Calculated properties

[r2SCAN] amorphous Hf0.5Sc0.5O1.27N0.32 on GaN (remark: a learned potential made the glass): insulator density = 6.715 g/cm³, insulator's high-frequency relative permittivity ε∞ = 4.624
[r²SCAN+rVV10] Tl(0001) on Na2O(111) (antifluorite structure) (remark: this method failed a lab check: a work of adhesion's change between two substrates): separation work = 0.43 J m-2, Wad (capped at 2γ_metal) = 0.43 J m-2, Young's contact angle = 95 deg
[a dielectric-dependent hybrid + SOC] La0.5Y0.5ScO3/Ba0.5Pb0.5TiO3 on SrZr0.25Ti0.75O3(001): hole barrier from La0.5Y0.5ScO3 into Ba0.5Pb0.5TiO3 = -0.912 eV, calculated bandgap of La0.5Y0.5ScO3 = 6.347 eV, calculated bandgap of Ba0.5Pb0.5TiO3 = 2.544 eV
[r²SCAN+rVV10 with HSE06 band edges] cubic MgTe2(100) on an orthorhombic ScAlN2(010) [wurtzite (10-10)] substrate: hole barrier from MgTe2 into ScAlN2 = 1.79 eV, electron barrier from ScAlN2 into MgTe2 = -0.68 eV